First-principles data

## KFe3O5 (R32)
PBEsol, on the structure from r²SCAN+U results
electronic part of the relative permittivity from the PBEsol functional: 14.09

## Tl3CoCl5 (I4/mcm)
PBEsol, on the structure from r²SCAN+U results
electronic part of the relative permittivity from the PBEsol functional: 4.75

## Tl3WO3F3 (P21)
PBEsol, on the structure from r²SCAN+rVV10 results
electronic part of the relative permittivity from the PBEsol functional: 4.36

## Na2SiN2 (Ibam)
PBEsol, on the structure from HSE06 results
electronic part of the relative permittivity from the PBEsol functional: 3.7